Simulation summary

| Formula | Case | Method | Remark | CTL (-1/-2) relative to the m-HfO₂ VBM [eV] |
|---|---|---|---|---|
| O vacancy with 2 N in place of 2 O beside it near the interface of monoclinic HfO2(001) on amorphous SiO2 | located in the monoclinic-phase HfO₂, 0.7 Å off interface #1 | r2SCAN | one site in one model; the defect moves or rebonds away from this site; includes a wider rearrangement of the stack; the same calculation in HSE06 missed its lab check | 4.09 |